Simulation summary

According to GGA-PBEsol, an Ag_Pt center (next to 4 Co, 4 Ni and 4 Pt) in CoPt2Ni2 [I4mm] (substituted fraction x = 1/10) has a density of states within about 0.4 eV of the Fermi level of 1.341 states/eV per atom, a spin polarisation near the Fermi level of -45.85 %, a net spin moment of the cell of 18 μB and a largest spin moment on one atom of 1.852 μB.

According to GGA-PBEsol, a neutral Va_Ir center (site 3 of 3) in Ta3Ir5 [Cmmm] (32-atom supercell) has a density of states within about 0.4 eV of the Fermi level of 0.692 states/eV per atom.

At the r²SCAN level, B1 silver(I) fluoride shows a density of states within about 0.4 eV of the Fermi level of 0.614 states/eV per atom.

According to GGA-PBEsol, Sb substituting for Sn (site 5 of 7) in Sn7Ge6Si3 [P3m1] (1 in 21) has a density of states within about 0.4 eV of the Fermi level of 0.211 states/eV per atom.

According to GGA-PBEsol, Y9Sn3PTe5 [C2] (two widely spaced dopants) has a density of states within about 0.4 eV of the Fermi level of 0.292 states/eV per atom.

At the r2SCAN+D3(BJ) level, a neutral Zn_Sc center (next to 4 Al, 1 Pd and 3 Zn) in Sc4PdZnAl2 [R-3m] (32-atom supercell) shows a density of states within about 0.4 eV of the Fermi level of 0.583 states/eV per atom.

At the r²SCAN level, Ca2Rh3AlSi4 [P-4m2] shows a density of states within about 0.4 eV of the Fermi level of 0.479 states/eV per atom.

According to r²SCAN, a Ta_Zr center in Zr2Cu2GeSiP2 [P-4m2] (substituted fraction x = 1/8) has a density of states within about 0.4 eV of the Fermi level of 0.214 states/eV per atom.

At the GGA-PBEsol level, a neutral Ni-on-Co antisite in FeCo2PtNi4 [Pmmm] (32-atom cell) shows a density of states within about 0.4 eV of the Fermi level of 1.124 states/eV per atom, a spin polarisation near the Fermi level of -53.18 %, a net spin moment of the cell of 35.49 μB and a largest spin moment on one atom of 2.744 μB.

According to SG4, Zr5ScNbRh5 [P1] (two widely spaced dopants) has a density of states within about 0.4 eV of the Fermi level of 0.743 states/eV per atom.

At the rev-vdW-DF2 level, a neutral Nb-on-Ta antisite (site 2 of 4) in Ta4NbWP6 [Imm2] (36-atom cell) shows a density of states within about 0.4 eV of the Fermi level of 0.243 states/eV per atom.

At the GGA-PBEsol level, a neutral N vacancy (next to 2 Ti and 4 Zr) in Zr3TiN4 [Cmmm] (32-atom cell) shows a density of states within about 0.4 eV of the Fermi level of 0.358 states/eV per atom.

According to vdW-DF3-opt2, Sn3Ge7Si2 [C2] has a density of states within about 0.4 eV of the Fermi level of 0.092 states/eV per atom.

According to r2SCAN+SOC, Pd5AuIn6 [P2/m] has a density of states within about 0.4 eV of the Fermi level of 0.312 states/eV per atom.

According to GGA-PBEsol, CaCoC [P4/nmm] has a density of states within about 0.4 eV of the Fermi level of 0.422 states/eV per atom.

According to HSE, TiCr2 [Fd-3m] has a density of states within about 0.4 eV of the Fermi level of 0.377 states/eV per atom.